## YGa2 in P6/mmm, hexagonal
r²SCAN+rVV10 results
weighted surface energy of the Wulff shape: 1.35 J m-2
equilibrium morphology flatness: 1.07
elongation of the crystal's equilibrium form: 1
particle sphericity from the Wulff construction: 0.92
nanoparticle formation energy (size 5 nm): -0.563 eV atom⁻¹